Computed values

When monoclinic AgGeTeS (No. 8) is calculated with r2SCAN+rVV10, the states at the Fermi level per eV per atom of its element (Ag 4d) is 0.046, the states at the Fermi level per eV per atom of its element (Ge 4s) is 0.10, the states at the Fermi level per eV per atom of its element (Ge 4p) is 0.13, the states at the Fermi level per eV per atom of its element (Te 5s) is 0.021, the states at the Fermi level per eV per atom of its element (Te 5p) is 0.24 and the states at the Fermi level per eV per atom of its element (S 3p) is 0.12.